Calculated properties

TiGeO4 (#65) (+1.5% uniaxial strain along [001]) was studied in DFT-r2SCAN, where its longest distance from O to its first shell of neighbours equals 1.982 Å and its mean transverse strain equals -0.482 %.